Compound & System & Theory & Remark & Result \\
\hline
slab model of the orthorhombic Pca21 HfO$_{2}$ (001) surface (free-standing, 4 cation layers) & polar axis c, 1×2 cell, with 1 × (O²⁻ added on the positive face and O²⁻ taken off on the negative face) per 52 Å² cell & r2SCAN+rVV10 & not checked against measurements; it may have no barrier to the lower form; only metastable & mean metal–ligand bond distance ⟨d⟩ in metal layer 1 numbered from the positive polar face 2.033 angstrom; mean metal–ligand bond distance ⟨d⟩ in metal layer 2 numbered from the positive polar face 2.127 angstrom; mean metal–ligand bond distance ⟨d⟩ in metal layer 3 numbered from the positive polar face 2.139 angstrom; mean metal–ligand bond distance ⟨d⟩ in metal layer 4 numbered from the positive polar face 2.069 angstrom \\
unsupported 6-cation-layer ZrO$_{2}$ (100) slab cleaved from the cubic Fm-3m phase & with 2 H2O taken up on each face per 26 Å² cell & r2SCAN+rVV10 & not checked against measurements; the film left that phase as it relaxed, and what it became depends on the search; sensitive to the arrangement of H & ⟨d$_{bond}$⟩ in cation layer 1 from the higher-E$_{vac}$ face 2.197 angstrom; ⟨d$_{bond}$⟩ in cation layer 2 from the higher-E$_{vac}$ face 2.139 angstrom; ⟨d$_{bond}$⟩ in cation layer 3 from the higher-E$_{vac}$ face 2.169 angstrom; ⟨d$_{bond}$⟩ in cation layer 4 from the higher-E$_{vac}$ face 2.172 angstrom; ⟨d$_{bond}$⟩ in cation layer 5 from the higher-E$_{vac}$ face 2.136 angstrom; ⟨d$_{bond}$⟩ in cation layer 6 from the higher-E$_{vac}$ face 2.199 angstrom \\